DFT results

W(110) (clean surface), O atom (bonded to S, and to W of the surface) of intact adsorbed MeSO3H, coverage 0.88 per nm²
functional: RPBE ΔSCF on r2SCAN+rVV10 geometries
remark: its lab check passed, but had no case like this; at best metastable, as a reacted form is lower
core-level O 1s binding energy (from the Fermi level, calibrated to one measured line): 532.58 eV

bare hexagonal La2O3(0001), O atom (in OH; bonded to H, and to 3 La of the surface; donating an H bond to O) of reacted H2O2 (split into 2 × OH (on La)), coverage 0.83 per nm²
functional: r2SCAN ΔSCF on r2SCAN+rVV10 geometries
remark: its lab check passed, but had no case like this; other products may be lower; a little less sure, as it converged slowly
core-level O 1s binding energy (from the vacuum level of the adsorbate-free surface, calibrated to one measured line): 535.13 eV

α-cristobalite SiO2(101) with 4.9 single silanols per nm², O atom (in C8H19HfN2O2; bonded to C and Hf; one of 2 alike) of the adsorbed product of the step O-Hf(NEtMe)3* + AcOH → O-Hf(NEtMe)2(OAc)* + HNEtMe (earlier: Hf(NEtMe)4 binds at O-H and loses NEtMe as HNEtMe), coverage 0.61 per nm²
functional: HSE06 ΔSCF on r2SCAN+rVV10 geometries
remark: its lab check passed, but had no case like this; the product may have lower forms
core-level O 1s binding energy (from the vacuum level of the adsorbate-free surface, calibrated to one measured line): 537.68 eV
core-level O 1s binding-energy shift (relative to the substrate's own line): -0.27 eV

hydroxylated wurtzite ZnO(0001) with a bridging OH density of 5.6 × 10¹⁴ cm⁻², surface O atom (bonded to H and Zn; accepting 2 H bonds from O; 0.6 Å above the adsorbate-free surface's top heavy atom) beside intact adsorbed H2O, coverage 0.92 per nm²
functional: r2SCAN ΔSCF on r2SCAN+rVV10 geometries
remark: the slab has an unscreened polarization field; the slab's own field lowers the top's lines by roughly 0.2 eV against the substrate's; a bond of the surface opens
core-level O 1s binding energy (from the vacuum level of the adsorbate-free surface, calibrated to one measured line): 534.23 eV
core-level O 1s binding-energy shift (relative to the substrate's own line): 0.96 eV
initial-state part of the O 1s shift (relative to the substrate's own line): -0.39 eV

a-Ta2O5 with OH coverage of 4.7 nm⁻², O atom (bonded to Mo) of intact adsorbed MoO2Cl2, coverage 0.79 per nm²
functional: PBEsol ΔSCF on r2SCAN+rVV10 geometries
remark: its lab check passed, but had no case like this; one small patch, and a learned potential made the glass; the surface is metastable, as it has a lower form
core-level O 1s binding energy (from the vacuum level of the adsorbate-free surface, calibrated to one measured line): 536.13 eV
core-level O 1s binding-energy shift (relative to the substrate's own line): 0.79 eV

hydroxylated m-HfO2(-111) termination (per nm²: 2.3 terminal OH, 2.3 μ-OH, 2.3 H2O), surface O atom (bonded to H and Hf, and to Sn of the adsorbate; 0.1 Å below the adsorbate-free surface's top heavy atom; one of 2 alike) beside the adsorbed product of the step O-H* + Sn(NMe2)4 → O-Sn(NMe2)3* + HNMe2, coverage 0.76 per nm²
functional: HSE06 ΔSCF on r2SCAN+rVV10 geometries
remark: its lab check passed, but had no case like this; the product may have lower forms
core-level O 1s binding energy (from the vacuum level of the adsorbate-free surface, calibrated to one measured line): 536.35 eV
core-level O 1s binding-energy shift (relative to the substrate's own line): 1.63 eV

a-Al2O3 with OH coverage of 7.2 nm⁻², O atom (in a molecule with no bond to the surface; bonded to C; one of 6 alike) of intact adsorbed W(CO)6, coverage 0.90 per nm²
functional: r2SCAN ΔSCF on r2SCAN+rVV10 geometries
remark: its lab check passed, but had no case like this; one small patch, and a learned potential made the glass; the surface is metastable, as it has a lower form; a bond of the surface opens
core-level O 1s binding energy (from the vacuum level of the adsorbate-free surface, calibrated to one measured line): 538.91 eV
core-level O 1s binding-energy shift (relative to the substrate's own line): 2.88 eV
initial-state part of the O 1s shift (relative to the substrate's own line): 3.05 eV
final-state (screening) part of the O 1s shift (relative to the substrate's own line): -0.17 eV

Mo(110) (clean surface), O atom (bonded to C, and to Mo of the surface) of intact adsorbed Cr(CO)6, coverage 0.89 per nm²
functional: RPBE ΔSCF on r2SCAN+rVV10 geometries
remark: its lab check passed, but had no case like this
core-level O 1s binding energy (from the Fermi level, calibrated to one measured line): 530.58 eV

monoclinic HfO2(010) sandwiched between TiN(001) electrodes with an excess of 7.5 O atoms/nm², added O atom (bonded to 4 Ti at 1.98 to 2.27 Å; 0.3 Å into the electrode from the electrode's outer plane) at interstitial O (0.3 Å into the electrode from the electrode's outer plane) in a stack
functional: r2SCAN ΔSCF
remark: atoms' shifts narrowly missed their lab check; one small model of the interface; includes a wider rearrangement of the stack; atoms move off their sites
core-level O 1s binding energy (from the Fermi level, calibrated to one measured line): 530.37 eV

a-InGaZnO4 with OH coverage of 6.9 nm⁻², surface O atom (bonded to 2 Zn, and to Zr of the adsorbate; 0.3 Å below the adsorbate-free surface's top heavy atom) beside the adsorbed product of the step O-H* + O-ZrCl3* → (O)2ZrCl2* + HCl (earlier: ZrCl4 binds at O-H and loses Cl as HCl), coverage 0.86 per nm²
functional: PBEsol ΔSCF on r2SCAN+rVV10 geometries
remark: its lab check passed, but had no case like this; one small patch, and a learned potential made the glass; the surface is metastable, as it has a lower form; the product may have lower forms
core-level O 1s binding energy (from the vacuum level of the adsorbate-free surface, calibrated to one measured line): 534.83 eV
core-level O 1s binding-energy shift (relative to the substrate's own line): 0.19 eV

Cu(100) (clean surface), O atom (bonded to H and C) of intact adsorbed HCOOH, coverage 0.99 per nm²
functional: PBEsol ΔSCF on r2SCAN+rVV10 geometries
core-level O 1s binding energy (from the Fermi level, calibrated to one measured line): 533.64 eV

β-Si3N4 (0001) facet functionalized with OH at 6.0/nm² and NH at 6.0/nm², surface O atom (bonded to Si, and to Hf of the adsorbate; 0.2 Å above the adsorbate-free surface's top heavy atom) beside reacted HfCp(NMe2)3 (turned into C11H24HfN3 (with H from the slab, on O)), coverage 0.67 per nm²
functional: PBEsol ΔSCF on r2SCAN+rVV10 geometries
remark: its lab check passed, but had no case like this; the surface is metastable, as it has a lower form; other products may be lower
core-level O 1s binding energy (from the vacuum level of the adsorbate-free surface, calibrated to one measured line): 535.60 eV

fluorinated anatase TiO2(101) bearing F at 5.2 terminal and 5.2 bridging sites per nm², O atom (bonded to H and C; donating an H bond to F) of intact adsorbed HCOOH, coverage 0.86 per nm²
functional: HSE06 ΔSCF on r2SCAN+rVV10 geometries
remark: its lab check passed, but had no case like this
core-level O 1s binding energy (from the vacuum level of the adsorbate-free surface, calibrated to one measured line): 541.02 eV
core-level O 1s binding-energy shift (relative to the substrate's own line): 3.48 eV

bare monoclinic ZrO2(-111), O atom (bonded to C, and to Zr of the surface; O-C 1.27 Å, O-surface Zr 2.22 Å) of intact adsorbed dicobalt hexacarbonyl tert-butylacetylene, coverage 0.75 per nm²
functional: HSE06 ΔSCF on r2SCAN+rVV10 geometries
remark: its lab check passed, but had no case like this; at best metastable, as a reacted form is lower
core-level O 1s binding energy (from the vacuum level of the adsorbate-free surface, calibrated to one measured line): 536.21 eV
core-level O 1s binding-energy shift (relative to the substrate's own line): 1.03 eV